First-principles data

one-shot HSE06 on r2SCAN+rVV10 orbitals and geometries gives a free-standing (111) film of 5 cation layers cut from non-polar orthorhombic (Pbcn) HfO2 (indexed on a 4.9 × 5.7 × 5.2 Å cell, with 4 H2O taken up on each face per 48 Å² cell) (remark: this method missed its lab check; some molecules are loosely bound and turn easily; sensitive to the arrangement of H; the k-mesh can miss a band edge) a bulk-referenced IP of the surface with the higher vacuum energy of 8.04 eV and a bulk-referenced IP of the surface with the lower vacuum energy of 7.62 eV.
GGA-PBEsol predicts that Gd-substituted GaN in the layered hexagonal phase, kept flat, with Gd at 16.7% cation-site occupancy (epitaxially strained to the (0001) plane of the wurtzite phase at 0% biaxial strain, single Ga40Gd8N48 SQS) (remark: not checked against measurements) has an energy relative to the wurtzite film of 432.3 meV per formula unit.
r2SCAN+rVV10 predicts that a free-standing Hf0.5Zr0.5O2 slab (parent phase: polar orthorhombic Pca21, orientation: (001), cation layers: 6) (slab with 1 HCl taken up per side in a 26 Å² cell, c as the polar axis, Hf planes alternating with Zr planes, positive/negative faces defined as cut) (remark: not checked against measurements; the film left that phase as it relaxed, and what it became depends on the search) has a ⟨q_Bader⟩ of cations in cation layer 1 (numbered from the surface that P points to) of 2.60 e, a ⟨q_Bader⟩ of cations in cation layer 2 (numbered from the surface that P points to) of 2.65 e, a ⟨q_Bader⟩ of cations in cation layer 3 (numbered from the surface that P points to) of 2.66 e, a ⟨q_Bader⟩ of cations in cation layer 4 (numbered from the surface that P points to) of 2.66 e, a ⟨q_Bader⟩ of cations in cation layer 5 (numbered from the surface that P points to) of 2.65 e and a ⟨q_Bader⟩ of cations in cation layer 6 (numbered from the surface that P points to) of 2.60 e.
ωB97M-V/SMD//B3LYP-D4 predicts that Si–Si bond scission by OH⁻ in water for the silicon model cluster SiH(SiH3)F–SiH3 (with 3 extra explicit water molecules and 1 M etchant, via an associative route other than the lowest route identified) (remark: this method missed its lab check) has a largest free energy barrier at 25 °C measured from the reactants or any preceding minimum of 34.3 kJ mol⁻¹.
r²SCAN predicts that the 13 O atoms (those within 4 Å of the defect) at an O vacancy (charge +2; the missing O was bonded to 2 In and 1 Zn; nearest metals In at 2.0 Å, In at 2.1 Å, Zn at 2.3 Å, Ga at 3.1 Å and Zn at 3.2 Å) in low-density a-InGaZnO4 (ρ = 5.24 g/cm³) (remark: not checked against measurements; a learned potential made the glass; includes a lasting rearrangement of the glass; without the cell's charged background, about 0.2 eV higher per unit of positive charge) has an initial-state ⟨EB(defect) − EB(no defect)⟩ for the O 1s level of the same atoms of 0.40 eV.
r2SCAN with semicore states gives an O atom (bonded to 1 In, 2 Ga and 1 Zn at 1.89 to 2.56 Å) in amorphous In-Ga-Zn oxide (In:Ga:Zn = 3:2:1) (defect-free, quenched sample 1) (remark: such values missed their lab check; a learned potential made the glass) a ¹⁷O quadrupolar coupling constant C_Q of 4.54 MHz.
PBE0-D3(BJ)/SMD//B3LYP-D4 gives the aqueous cleavage of the Si-H bond of Si(GeH3)2F-H (a cluster model of SiGe) by OH⁻ (3 further explicit waters, etchant at 1 mol/L, associative path) (remark: this method missed its lab check; in ωB97M-V/SMD it lies below a neighboring minimum, so is no barrier from that side) a free energy of activation from the separated reactants to the first transition state at 25 °C (Si–O bond formation with 2 hydrogen transfers) of 35.0 kJ mol⁻¹.
LAK on r2SCAN geometries predicts that an In atom (neighbours O at 2.09, 2.12, 2.15, 2.23 and 2.34 Å; H at 1.86 Å; nearest metal In at 3.19 Å; 1.86 Å from the defect) at interstitial H (charge -1; as H on metal; nearest metals In at 1.9 Å, In at 2.2 Å, In at 2.5 Å, In at 3.4 Å and In at 3.6 Å) in amorphous InGaZnO_x (In/Ga/Zn molar ratio 10/1/1) (remark: such values missed their lab check, which had only other elements; a learned potential made the glass; usually not the lowest form at this charge; includes a lasting rearrangement of the glass) has a ¹¹⁵In quadrupolar coupling constant C_Q of -195 MHz and a quadrupolar asymmetry parameter ηQ of 0.75.
rev-vdW-DF2 with spin-orbit coupling predicts that a 5-layer WSe2 slab with the stacking sequence AbA BcB AbA BaB AcA (stacking listed bottom to top, anions in uppercase) (remark: not checked against measurements) has a mean electrostatic potential at the atomic positions in layer 2 referenced to that in layer 1 (bottom layer counted first) of -40.2 mV, a mean electrostatic potential at the atomic positions in layer 3 referenced to that in layer 2 (bottom layer counted first) of 49.6 mV, a mean electrostatic potential at the atomic positions in layer 4 referenced to that in layer 3 (bottom layer counted first) of -0.1 mV and a mean electrostatic potential at the atomic positions in layer 5 referenced to that in layer 4 (bottom layer counted first) of -60.0 mV.
ωB97M-V//ωB97X-D3(BJ) predicts that neutral loss of CO on electron ionization of gaseous Fe(CO)4(NH3) (products: Fe(CO)3(NH3)⁺ + CO + 2 e⁻) (remark: not checked against measurements; far from the other functionals; the double hybrid and the other functionals disagree; a ground state's spin is unsure) has a thermochemical threshold at 0 K of 7.01 eV.
r2SCAN+rVV10 predicts that bis(cyclopentadienyl)cobalt adsorbed on a full inhibitor layer of acetylacetone (enol) (bound by Hacac → C5H7O2* + ½ H2; 2.7 per nm²) on clean Co(0001) surface (simulation cell cross-section 1.47 nm²) has a shortest H···H distance between the molecule and an inhibitor of 2.27 angstrom, a Δz of the precursor's Co from the undisturbed layer's top heavy atom, positive above it of 3.2 angstrom and a Bader charge of the adsorbate of 0.11 e.
harmonic transition-state theory on rev-vdW-DF2 gives the reaction cyclo[CH(SiCl)CHCHCHCH]* → cyclo[CH(Si)CHCHCHCH]* + Cl* on Si-terminated tetragonal MoSi2(112) (remark: this method missed its lab check on barriers; the surface itself rearranges) a 200 °C forward rate constant, log10(k/s⁻¹) of 7.7, a 300 °C forward rate constant, log10(k/s⁻¹) of 8.8, a 400 °C forward rate constant, log10(k/s⁻¹) of 9.5 and a log₁₀(k_−1/s⁻¹), reverse step, per site with θ = 1 for each reacting adsorbate, T = 300 °C of 6.7.
r²SCAN predicts that O interstitial in amorphous In-Zn-O (In:Zn = 1:1) (at a site where it rests at charge 0 as a peroxide ion, with O bonded to Zn at 2.16 Å, In at 2.18 Å, In at 2.30 Å, and O bonded to Zn at 2.16 Å, In at 2.16 Å, In at 2.39 Å) (remark: a learned potential made the glass; not checked against measurements, and a related check on crystals missed; one site in one model) has an E(0/2-) - E_VBM of 0.41 eV.
a collision-limit estimate on PBE0-D3(BJ) gives the gas-phase reaction As(OH)2 → As(OH) + OH (remark: not checked against measurements) a common logarithm of an upper bound on the high-pressure-limit rate constant in s⁻¹ at 200 °C of -20.7, a common logarithm of an upper bound on the high-pressure-limit rate constant in s⁻¹ at 300 °C of -14.2 and a common logarithm of an upper bound on the high-pressure-limit rate constant in s⁻¹ at 400 °C of -9.6.
r²SCAN gives N on O's site in amorphous In-Ga oxide (In:Ga = 1:5) (at an O site originally bonded to Ga at 1.85 Å, Ga at 1.86 Å, In at 2.18 Å) (remark: a learned potential made the glass; not checked against measurements, and a related check on crystals missed; a single hole may be bound too weakly; one site in one model) an effective U parameter (correlation energy) of 0.22 eV.
r2SCAN+rVV10 gives the SiBr4 adsorption complex on clean Rh(111) (intact molecule, surface coverage 1.01 nm^-2) (remark: at best metastable, as a reacted form is lower in r2SCAN+rVV10) a net atoms-in-molecules (Bader) charge on the adsorbate of 0.05 e and an adsorbate-induced work-function shift, Δφ of -1.09 eV.